hybrid DFT (HSE06) predicts that CsAcTeSe (R3m, #160) (uniaxial ε_[11-20] = +1%, ε_⊥ = 0) has a computed energy band gap of 2.77 eV.
OFR2 gives Y3As2Bi (P-3m1, #164) (biaxially strained by -1.6% in the (0001) plane) a computed energy band gap of 0.00 eV.
RS-DDH predicts that MnPtO3 (R-3, #148) has a computed energy band gap of 1.91 eV.
mBEEF predicts that ScTiMn4 (F-43m, #216) (-3% (111) biaxial strain, out-of-plane dimension fixed) (remark: doubtful) has a computed energy band gap of 0.00 eV.